[DFT-r2SCAN] Ag4HgGe2S7 [Cc]: shear modulus of elasticity = 14 GPa, Young's modulus E = 39 GPa
[DFT-r2SCAN] Al8Si [I4/mmm]: shear modulus of elasticity = 37 GPa, Young's modulus E = 99 GPa
[DFT-r2SCAN] Ti3VC3N [Pm-3m]: shear modulus of elasticity = 214 GPa, Young's modulus E = 515 GPa
[r²SCAN+rVV10] KLa7Pt2Rh2Te6 [P-3m1]: shear modulus of elasticity = 20 GPa, Young's modulus E = 54 GPa
[r²SCAN+U] CsRb3V4F12 [Im-3m]: shear modulus of elasticity = 41 GPa, Young's modulus E = 105 GPa
[DFT-r2SCAN] ordered Mn2Ge0.5Si0.5 [P4mm]: shear modulus of elasticity = 59 GPa, Young's modulus E = 150 GPa
[DFT-r2SCAN] RaIrGa4 [Pmma]: shear modulus of elasticity = 30 GPa, Young's modulus E = 78 GPa
[DFT-r2SCAN] Mg2ZnBN3 [P63/mmc]: shear modulus of elasticity = 45 GPa, Young's modulus E = 120 GPa